Calculated properties

## Fm-3m HoAs(100) on I4/mmm Tb2O2Te(103)
r2SCAN+rVV10 results
smallest cross-interface atomic separation: 2.22 Å
interfacial dipole shift: 0.31 eV